First-principles data

When PdPt3Ni6 [Pm, No. 6] is calculated with MACE-MPA-0 (machine-learned potential), the shear modulus (VRH average) is 74.62 GPa, the VRH-averaged elastic modulus E is 199.9 GPa, the frequency of the highest optical mode at Γ in the computed cell is 247.8 cm-1, the mixing energy relative to Pt2Ni3 and Pd2Ni3 in the Pm structure is -13.63 meV per atom, the polycrystalline Poisson's ratio ν (Hill average) is 0.340 and the longitudinal sound velocity vl (polycrystalline) is 4.799 km s⁻¹.
We ran MEAM (force field) on Pt2Cu3 [P4_2/m, No. 84] and found that its shear modulus (VRH average) is 48.30 GPa, its VRH-averaged elastic modulus E is 132.6 GPa, its elastic tensor component C11 is 222.6 GPa, its elastic tensor component C12 is 136.2 GPa, its elastic tensor component C13 is 156.4 GPa and its elastic tensor component C33 is 226.4 GPa.
When Zr4Sb2AsP [P-3m1] is calculated with PET-MAD-S 1.6 (machine-learned potential), the shear modulus (VRH average) is 57.53 GPa, the VRH-averaged elastic modulus E is 146.6 GPa, the elastic tensor component C11 is 156.7 GPa, the elastic tensor component C12 is 70.77 GPa, the elastic tensor component C13 is 90.68 GPa and the elastic tensor component C33 is 158.5 GPa.
We ran SevenNet-0 (machine-learned potential) on Mo3Ga2B2 [Immm, No. 71] and found that its shear modulus (VRH average) is 55.54 GPa, its VRH-averaged elastic modulus E is 154.4 GPa, its frequency of the highest optical mode at Γ in the computed cell is 974.1 cm-1, its polycrystalline Poisson's ratio ν (Hill average) is 0.390, its longitudinal sound velocity vl (polycrystalline) is 5.984 km s⁻¹ and its transverse wave speed cT in a polycrystalline solid is 2.543 km s⁻¹.
When Pb3SnO6 [R-3, No. 148] is calculated with MACE-MPA-0 (machine-learned potential), the shear modulus (VRH average) is 48.92 GPa, the VRH-averaged elastic modulus E is 124.9 GPa, the elastic tensor component C11 is 180.2 GPa, the elastic tensor component C12 is 83.43 GPa, the elastic tensor component C13 is 46.28 GPa and the elastic tensor component C33 is 143.0 GPa.
When Cu2ZnHfS4 [P-42m, No. 111] is calculated with r2SCAN, the shear modulus (VRH average) is 22.73 GPa, the VRH-averaged elastic modulus E is 62.32 GPa, the elastic tensor component C11 is 104.4 GPa, the elastic tensor component C12 is 74.54 GPa, the elastic tensor component C13 is 67.82 GPa and the elastic tensor component C33 is 96.92 GPa.
We ran MACE-MPA-0 (machine-learned potential) on MnFe2Pt [I4/mmm, No. 139] (remark: not the ground state; doubtful: it relaxed to a cell whose proportions differ from the given one's by over 8%) and found that its shear modulus (VRH average) is 76.05 GPa, its VRH-averaged elastic modulus E is 194.8 GPa, its elastic tensor component C11 is 296.7 GPa, its elastic tensor component C12 is 140.5 GPa, its elastic tensor component C13 is 126.5 GPa and its elastic tensor component C33 is 128.4 GPa.
We ran SevenNet-l3i5 (machine-learned potential) on TaNb2Mo3 [Cmm2, No. 35] and found that its shear modulus (VRH average) is 33.23 GPa, its VRH-averaged elastic modulus E is 94.97 GPa, its polycrystalline Poisson's ratio ν (Hill average) is 0.429, its longitudinal sound velocity vl (polycrystalline) is 5.010 km s⁻¹, its transverse wave speed cT in a polycrystalline solid is 1.768 km s⁻¹ and its Debye temperature ΘD from the average sound velocity is 232.4 K.
We ran PET-OMat-S (machine-learned potential) on Ba4TiCoO8 [Cmmm, No. 65] and found that its shear modulus (VRH average) is 50.45 GPa, its VRH-averaged elastic modulus E is 127.0 GPa, its frequency of the highest optical mode at Γ in the computed cell is 603.3 cm-1, its polycrystalline Poisson's ratio ν (Hill average) is 0.258, its longitudinal sound velocity vl (polycrystalline) is 5.063 km s⁻¹ and its transverse wave speed cT in a polycrystalline solid is 2.890 km s⁻¹.
We ran r2SCAN on K3Rb2AuO2Te [P-4m2, No. 115] and found that its shear modulus (VRH average) is 11.04 GPa, its VRH-averaged elastic modulus E is 28.67 GPa, its mixing energy relative to K5AuO2Te and Rb5AuO2Te in the P4/mmm structure is 10.44 meV per atom, its polycrystalline Poisson's ratio ν (Hill average) is 0.298, its longitudinal sound velocity vl (polycrystalline) is 3.192 km s⁻¹ and its transverse wave speed cT in a polycrystalline solid is 1.710 km s⁻¹.
We ran MACE-MPA-0 (machine-learned potential) on Ta5Pt [C2/m, No. 12] and found that its shear modulus (VRH average) is 62.03 GPa, its VRH-averaged elastic modulus E is 171.1 GPa, its polycrystalline Poisson's ratio ν (Hill average) is 0.380, its longitudinal sound velocity vl (polycrystalline) is 4.318 km s⁻¹, its transverse wave speed cT in a polycrystalline solid is 1.902 km s⁻¹ and its Debye temperature ΘD from the average sound velocity is 245.1 K.
When V4O2HF7 [P1, No. 1] is calculated with r2SCAN, the shear modulus (VRH average) is 43.72 GPa, the VRH-averaged elastic modulus E is 111.6 GPa, the largest atomic spin magnetic moment is 1.640 μ_B, the polycrystalline Poisson's ratio ν (Hill average) is 0.276, the longitudinal sound velocity vl (polycrystalline) is 6.089 km s⁻¹ and the transverse wave speed cT in a polycrystalline solid is 3.385 km s⁻¹.